First-principles data

Crystal & Symmetry & Method & Volume [Å³ per atom] \\
\hline
Hf₆C₃O₂ & C2/m & HSE06 & 13.2 \\
Mo₂V₃Co & R3̄m & SG4 & 13.3 \\
Ti₄Au₄Al₃Tl & P4̄3m & HSE06 & 19.1 \\
V₆Mo & P1̄ & PET-OMat-S (machine-learned potential) & 13.8 \\
TlSbO₄ & Cmmm & PBEsol & 13.3 \\
YPtAg & P21/m & r2SCAN & 20.4 \\
Ti₃CAs & Cmcm & PBEsol & 13.4 \\
PtNi₂Si₄ & R3̄m & PET-OMat-S (machine-learned potential) & 13.9 \\